Computed values

ZrReSi (space group P4122, #91) by r²SCAN → strain at the best match to diamond(001) that keeps its symmetry 1.8 %, smallest cell that fits diamond(001) within 2% 25 Å², strain at the best simple match to diamond(001) that keeps its symmetry 1.8 %, strain at the best simple match to diamond(001) 1.8 %
ScHf3N4 (space group Pm-3m, #221) by r²SCAN → strain at the best match to diamond(001) that keeps its symmetry 11.6 %, smallest cell that fits diamond(001) within 2% 82 Å², strain at the best simple match to diamond(001) that keeps its symmetry 11.6 %, strain at the best simple match to diamond(001) 11.6 %